Calculated properties

A (001)-oriented surface of Co$_{4}$Ni$_{5}$ in I4/mmm (3.5 Å film) was studied in DFT (PBEsol), where its total magnetic moment per atom equals 1.22 μB/atom.
A Ga dopant on a Zn site (Ga$_{\mathrm{Zn}}$) (next to 4 Ru and 8 Zn) in RuAg$_{2}$Zn$_{5}$ in C2/m (1 in 20) was studied in r2SCAN-L (remark: doubtful: the average over energy may be far from the value at the Fermi level itself, and can even change the other way), where its electronic density of states near the Fermi level (within about 0.4 eV) equals 0.367 states/eV per atom.
The (0001) surface of CrAl3 in P63/mmc (9.1 Å film) was studied in DFT-LDA (remark: doubtful), where its MAE (positive for easy axis) equals 0.019 meV per atom, its magnetocrystalline anisotropy energy per unit film area (positive for an easy axis) equals 0.195 mJ/m² and its orbital part of the moment on the most strongly magnetic element equals 0.001 μB.
A (11$\bar{2}$0)-oriented surface of CaLaNi$_{4}$Ge$_{2}$ in P$\bar{6}$m2 (6.1 Å film) was studied in HSEsol (remark: doubtful: it includes the strain energy of another functional's geometry), where its specific surface energy equals 1.50 J/m².
A (001)-oriented surface of TiGa in I4$_{1}$/amd (14.4 Å film) was studied in DFT (PBEsol), where its specific surface energy equals 1.57 J/m².
A (100)-oriented surface of FeSO$_{4}$ in Pmn2$_{1}$ (11.9 Å film) was studied in HSE06 hybrid DFT (remark: not the ground state), where its electron affinity χ equals 2.99 eV.
Neutral O in an interstitial position (O$_{\mathrm{i}}$) in NaRaIrH$_{6}$ in F$\bar{4}$3m (36-atom cell, from the pure elements) was studied in r2SCAN+rVV10 (remark: doubtful), where its defect formation energy equals 2.27 eV.
A (10-10) film of Nb$_{6}$CN$_{2}$ (about 9 Å thick (on the ordered crystal's own axes), with Ti for the outermost Nb) was studied in DFT (PBEsol), where its electron work function equals 3.07 eV.
Within r2SCAN+D3(BJ), a C dopant on a N site (C$_{\mathrm{N}}$) (next to 3 In and 3 Sc) in ordered Sc$_{0.5}$In$_{0.5}$N in C2/c (1 in 16) (remark: doubtful) is found to have a net spin magnetic moment per cell of 0.996 μB.
Within r2SCAN+D3(BJ), C$_{3}$N$_{2}$H$_{4}$I in C2/m (remark: doubtful) is found to have a m$_{h}$* (harmonic average over directions) of 3.535 m_e.
Within HSE06 hybrid DFT, Ca$_{2}$MnN$_{3}$ in P$\bar{1}$ is found to have a total magnetic moment per atom of 0.17 μB/atom.
A (10$\bar{1}$0)-oriented surface of Sc$_{3}$PtZn$_{3}$Si$_{2}$ in P$\bar{6}$2m (5.6 Å film) was studied in HSE06 hybrid DFT (remark: doubtful), where its electron work function equals 3.50 eV.